Relaxed structures from a DFT study of a vacancy of P next to interstitial H in InP (F-43m)

They can include metastable forms, forms that only their symmetry keeps from distorting, and reference structures, such as a clean host or a free molecule. Many lattices were held, and may come from another functional. Learned potentials proposed many of the starting structures, and made any amorphous part.

A supercell with the defect (1 H, 32 In and 31 P atoms, charge +2), relaxed in r2SCAN:
64
Lattice="0 0 11.8134 0 11.8135 0 -11.8135 0 0" pbc="T T T"
In -8.828 2.965 0.015
In -5.925 5.947 0.021
In -2.993 8.875 0.017
In -0.012 11.778 0.015
P -10.313 1.452 1.453
P -4.448 1.459 1.521
P -7.364 4.428 1.48
P -10.318 7.399 1.521
P -4.415 7.369 1.492
P -7.368 10.32 1.493
P -1.474 10.313 1.477
H -1.874 4.821 1.76
In -2.897 5.849 2.865
In -8.82 5.895 2.948
In -2.942 11.772 2.943
In -5.919 2.971 2.984
In -5.889 8.846 2.971
In -0.016 8.87 2.984
In -8.832 11.783 2.974
In -11.541 2.681 3.246
P -7.383 1.476 4.44
P -4.401 4.448 4.396
P -7.389 7.388 4.434
P -1.494 7.353 4.396
P -10.338 10.337 4.441
P -4.431 10.344 4.435
P -1.519 1.453 4.463
P -10.314 4.472 4.465
In -5.909 0.001 5.916
In -8.838 2.944 5.938
In -2.986 2.982 5.915
In -5.883 5.927 5.878
In -0.031 5.939 5.919
In -2.966 8.842 5.879
In -8.86 8.864 5.915
In -11.805 11.792 5.94
P -10.338 1.478 7.396
P -4.43 1.482 7.388
P -7.365 4.448 7.37
P -1.48 4.431 7.372
P -10.34 7.384 7.388
P -4.436 7.396 7.382
P -7.386 10.34 7.386
P -1.492 10.322 7.374
In -5.932 2.948 8.843
In -0.015 2.966 8.829
In -8.845 5.918 8.841
In -2.955 5.908 8.815
In -11.806 8.883 8.843
In -2.966 11.801 8.843
In -5.916 8.872 8.857
In -8.86 11.809 8.861
P -7.39 1.479 10.34
P -1.447 1.473 10.341
P -10.333 4.4 10.339
P -4.46 4.483 10.318
P -7.39 7.389 10.335
P -1.527 7.412 10.316
P -10.339 10.34 10.342
P -4.436 10.345 10.338
In -3.21 2.744 11.589
In -11.599 6.164 11.585
In -8.844 8.882 11.807
In -5.934 11.8 11.808

A supercell with the defect (1 H, 32 In and 31 P atoms, charge +2), relaxed in HSE06:
64
Lattice="0 0 11.8134 0 11.8135 0 -11.8135 0 0" pbc="T T T"
In -8.827 2.965 0.016
In -5.926 5.947 0.023
In -2.991 8.876 0.018
In -0.014 11.78 0.017
P -10.313 1.453 1.455
P -4.453 1.455 1.521
P -7.365 4.428 1.48
P -10.313 7.404 1.524
P -4.415 7.37 1.491
P -7.368 10.321 1.494
P -1.476 10.315 1.479
H -1.871 4.83 1.78
In -2.899 5.854 2.873
In -2.943 11.773 2.944
In -5.919 2.972 2.985
In -8.82 5.893 2.95
In -5.887 8.845 2.969
In -0.018 8.872 2.985
In -8.831 11.783 2.974
In -11.534 2.673 3.256
P -7.383 1.476 4.44
P -4.402 4.447 4.398
P -7.387 7.387 4.433
P -1.492 7.356 4.4
P -10.337 10.337 4.44
P -4.432 10.343 4.435
P -1.517 1.451 4.465
P -10.313 4.47 4.468
In -5.91 -0.001 5.917
In -8.837 2.943 5.941
In -2.985 2.98 5.915
In -5.882 5.925 5.878
In -0.029 5.939 5.92
In -2.966 8.842 5.879
In -8.858 8.864 5.914
In -11.805 11.789 5.942
P -10.339 1.477 7.397
P -4.432 1.482 7.388
P -7.366 4.448 7.367
P -1.481 4.432 7.371
P -10.34 7.385 7.388
P -4.436 7.395 7.382
P -7.388 10.34 7.387
P -1.494 10.322 7.372
In -5.936 2.948 8.839
In -0.017 2.967 8.827
In -8.842 5.919 8.838
In -2.954 5.907 8.816
In -11.808 8.887 8.838
In -2.967 11.798 8.84
In -5.916 8.871 8.857
In -8.861 11.808 8.864
P -7.39 1.479 10.34
P -1.45 1.471 10.337
P -10.329 4.399 10.334
P -4.466 4.483 10.313
P -7.39 7.39 10.336
P -1.526 7.415 10.314
P -10.342 10.34 10.343
P -4.437 10.344 10.337
In -3.235 2.722 11.567
In -11.575 6.184 11.567
In -8.841 8.886 11.807
In -5.937 11.795 11.808

A supercell with the defect (1 H, 32 In and 31 P atoms, charge +2), relaxed in PBEsol:
64
Lattice="0 0 11.8134 0 11.8135 0 -11.8135 0 0" pbc="T T T"
In -8.828 2.966 0.017
In -5.927 5.948 0.021
In -2.995 8.877 0.018
In -0.012 11.778 0.017
P -10.303 1.442 1.454
P -4.45 1.457 1.522
P -7.362 4.427 1.48
P -10.314 7.403 1.523
P -4.423 7.376 1.492
P -7.366 10.32 1.493
P -1.474 10.311 1.477
H -1.898 4.84 1.731
In -8.82 5.891 2.946
In -2.906 5.856 2.861
In -2.939 11.772 2.942
In -5.919 2.969 2.986
In -5.891 8.847 2.973
In -0.016 8.87 2.985
In -8.828 11.779 2.977
In -11.521 2.66 3.265
P -7.381 1.474 4.442
P -4.402 4.45 4.395
P -7.389 7.386 4.434
P -1.497 7.352 4.394
P -10.334 10.332 4.443
P -4.43 10.344 4.435
P -1.517 1.443 4.472
P -10.305 4.471 4.475
In -5.908 -0.001 5.917
In -8.833 2.94 5.943
In -2.985 2.982 5.914
In -5.882 5.927 5.879
In -0.031 5.939 5.917
In -2.965 8.842 5.878
In -8.859 8.86 5.918
In -11.798 11.787 5.943
P -10.336 1.476 7.399
P -4.431 1.483 7.386
P -7.364 4.449 7.37
P -1.481 4.432 7.372
P -10.342 7.383 7.387
P -4.438 7.398 7.381
P -7.387 10.34 7.386
P -1.492 10.321 7.373
In -5.932 2.947 8.844
In -0.015 2.967 8.829
In -8.848 5.918 8.842
In -2.957 5.909 8.814
In -11.805 8.884 8.843
In -2.967 11.803 8.842
In -5.917 8.873 8.858
In -8.858 11.809 8.863
P -7.39 1.479 10.341
P -1.446 1.47 10.338
P -10.332 4.399 10.338
P -4.466 4.487 10.313
P -7.391 7.391 10.333
P -1.532 7.42 10.31
P -10.338 10.34 10.342
P -4.438 10.347 10.335
In -3.212 2.745 11.586
In -11.601 6.171 11.583
In -8.845 8.883 11.806
In -5.933 11.802 11.807

A supercell with the defect (1 H, 32 In and 31 P atoms, charge +2), relaxed in RPBE:
64
Lattice="0 0 11.8134 0 11.8135 0 -11.8135 0 0" pbc="T T T"
In -8.829 2.968 0.013
In -5.928 5.95 0.018
In -8.858 8.877 0.006
In -3.001 8.876 0.018
In -0.018 11.781 0.017
P -10.315 1.455 1.448
P -4.441 1.466 1.525
P -7.361 4.426 1.479
P -10.331 7.389 1.529
P -4.407 7.357 1.495
P -7.362 10.316 1.496
P -1.475 10.309 1.477
H -1.823 4.812 1.672
In -2.859 5.823 2.824
In -8.82 5.892 2.945
In -2.941 11.771 2.941
In -5.918 2.969 2.987
In -5.882 8.836 2.976
In -0.017 8.872 2.989
In -8.833 11.786 2.97
In -11.557 2.7 3.229
P -7.386 1.478 4.441
P -4.381 4.452 4.374
P -1.498 7.341 4.383
P -7.392 7.385 4.436
P -10.338 10.34 4.441
P -4.431 10.344 4.436
P -1.524 1.456 4.459
P -10.318 4.479 4.465
In -5.912 0.001 5.917
In -8.842 2.947 5.938
In -2.988 2.984 5.913
In -5.875 5.922 5.869
In -0.033 5.943 5.92
In -2.967 8.836 5.875
In -8.864 8.864 5.917
In -11.808 11.797 5.938
P -10.338 1.478 7.398
P -4.429 1.483 7.387
P -1.481 4.431 7.372
P -7.363 4.451 7.37
P -10.343 7.384 7.392
P -4.439 7.395 7.381
P -7.389 10.341 7.387
P -1.491 10.317 7.375
In -5.926 2.948 8.847
In -0.013 2.969 8.83
In -8.853 5.917 8.849
In -2.956 5.91 8.817
In -2.962 11.807 8.847
In -11.807 8.879 8.856
In -5.919 8.872 8.858
In -8.86 11.81 8.866
P -7.388 1.481 10.341
P -1.445 1.483 10.347
P -10.344 4.4 10.349
P -4.458 4.489 10.321
P -7.397 7.394 10.339
P -1.534 7.407 10.326
P -10.34 10.341 10.348
P -4.438 10.349 10.335
In -3.175 2.784 11.624
In -11.655 6.117 11.637
In -5.929 11.807 11.81
